Computed values

Within PBEsol+DMFT, PdNi6Co3Sn2 [P-3m1] is found to have a maximum dynamically screened moment of a d shell in the paramagnetic state of 1.684 μB and a max. d-shell μ_inst of 1.880 μB.

Within PBEsol+DMFT, Cr5B3 [I4/mcm] is found to have a maximum dynamically screened moment of a d shell in the paramagnetic state of 0.188 μB, a max. d-shell μ_inst of 1.896 μB and a ratio of the quasiparticle effective mass to the band mass of 1.241.

Within PBEsol+DMFT, manganese aluminum indium nitride (Mn₂AlInN) [P4/mmm] (same cell size and shape as Mn₂FeInN) is found to have a maximum dynamically screened moment of a d shell in the paramagnetic state of 1.633 μB, a max. d-shell μ_inst of 2.446 μB and a ratio of the quasiparticle effective mass to the band mass of 3.427.

Within PBEsol+DMFT, intermetallic PtAlNi [P3m1] is found to have a maximum dynamically screened moment of a d shell in the paramagnetic state of 0.226 μB, a max. d-shell μ_inst of 1.006 μB and a ratio of the quasiparticle effective mass to the band mass of 1.372.

magnesium molybdenum indium oxide (Mg₂MoInO₆) [R3] (biaxially strained by +1% in the (0001) plane) was studied in PBEsol+DMFT, where its maximum dynamically screened moment of a d shell in the paramagnetic state equals 0.836 μB and its max. d-shell μ_inst equals 1.631 μB.

Within PBEsol+DMFT, calcium nickel manganese oxide (Ca₃NiMnO₆) [R3̄c] (-3.6% biaxial strain parallel to (112̄0), zero out-of-plane strain) (remark: not the ground state) is found to have a maximum dynamically screened moment of a d shell in the paramagnetic state of 2.894 μB and a max. d-shell μ_inst of 3.093 μB.

lanthanum manganese ruthenium phosphide (LaMnRuP₂) [F222] was studied in PBEsol+DMFT, where its maximum dynamically screened moment of a d shell in the paramagnetic state equals 0.341 μB, its max. d-shell μ_inst equals 1.923 μB and its ratio of the quasiparticle effective mass to the band mass equals 1.248.

Within PBEsol+DMFT, titanium telluride (TiTe₃) [P2₁/m] is found to have a maximum dynamically screened moment of a d shell in the paramagnetic state of 0.043 μB, a max. d-shell μ_inst of 1.588 μB and a ratio of the quasiparticle effective mass to the band mass of 1.069.